Simulation summary

With PET-OMat-S (machine-learned potential), we obtain for AuY₃Mg₃Si₂ (P6̄2m) a lowest Γ-point phonon frequency excluding acoustic modes (imaginary reported as negative) of 94.33 1/cm.
Calculations on Ni3Ga2Al (P-3m1) with LDA yield a V/N of 11 Å^3/atom.
With PET-OMat-S (machine-learned potential), we obtain for Fe₃TiTaSc (I4/mmm) an E_form of -0.3 eV/atom.
With HSE06, we obtain for GeCu2O4 (C2/c) (+1.2% uniaxial strain along [100]) a first-shell Cu bond distance (max.) of 1.948 Å and a mean transverse strain ε_trans of -0.741 %.
Calculations on D022 TaAl3 (I4/mmm) (+1.5% shear strain between [100] and [001]) with EAM (force field) (remark: without LO-TO splitting) yield a highest optical phonon frequency at Γ of 278 1/cm.
With PET-OMat-S (machine-learned potential), we obtain for W₃Ta₂TiN₆ (P3m1) a VRH shear modulus G of 169.3 GPa, an E_VRH of 432.8 GPa, an elastic stiffness c11 of 584.4 GPa, an elastic stiffness c12 of 177.8 GPa, an elastic stiffness c13 of 199.3 GPa and an elastic stiffness c33 of 608.9 GPa.
Calculations on MnP-type palladium monosilicide (-1.2% uniaxial deformation along [001]) with PBEsol (remark: without LO-TO splitting) yield a highest optical phonon frequency at Γ of 384 1/cm.
With MACE-MPA-0+D3(BJ) (machine-learned potential), we obtain for α-Bi₂SeO₅ (+0.8% uniaxial deformation along [001]) a lowest Γ-point phonon frequency excluding acoustic modes (imaginary reported as negative) of -39.17 1/cm.